r2SCAN+rVV10 predicts that fluorite CaF2 has a density of 3.26 g/cm³ and a cohesive energy of 5.62 eV/atom. When it is measured, the density is 3.18 g/cm³ (CaF2 type) and the cohesive energy is 370.6 kcal/mol.